Computed values

DD-r2SCANH predicts that GaAlAs₂ (space group Pmm2, orthorhombic) (same cell size and shape as GaAlP₂) has a calculated bandgap energy of 1.99 eV.
SOGGA predicts that CrIr₅ (space group Cmmm, orthorhombic) (same cell size and shape as CrCu₅) has a calculated bandgap energy of 0.00 eV.
DFT-LDA gives VAuAl (space group P63/mmc) (remark: not the ground state) a D(E) averaged from about 0.2 eV below to about 0.2 eV above EF of 1.193 states/eV per atom, a spin polarisation near the Fermi level of 27.08 % and a highest spin moment of any atom of 1.343 μB.
DFT (PBEsol) gives ZrGa₂In (space group P4/mmm, tetragonal) (remark: without LO-TO splitting) a top zone-centre optical mode of 207 1/cm.
DD-r2SCANH+SOC gives Fr5HF4 (space group I4/m) a calculated min. direct gap of 6.059 eV.
DFT-LDA gives YTa₃Al₈ (space group R3m, rhombohedral) a mean atomic volume of 16.1 Å³/atom.
DFT (PBEsol) predicts that AgCu₂AsTe₄ (space group I-42m, tetragonal) has a bulk elastic modulus of 57 GPa.
HSE06 hybrid DFT gives La₂YO₃ (space group P-3m1, trigonal) ((0001) in-plane biaxial strain of +2.4%) a mean atomic volume of 16.1 Å³/atom.